Simulation summary

Formula; Symmetry; Theory; Magnetic moment [μB/atom]
monoclinic Ca₂AuC₈; C2/m; r²SCAN; 0.00
Rb6AlSb3; P21/m; r2SCAN+rVV10; 0.00
PdCu4AuSb; I4/mmm; r²SCAN; 0.00
orthorhombic CrRe₂N₂; Pbcm; r²SCAN; 0.00